formula  symmetry  functional  lattice thermal conductivity at 300 K from the Slack model [W m⁻¹ K⁻¹]
Cs2NaTlF6  Fm-3m, #225  Slack's formula on r2SCAN's elastic constants  2.0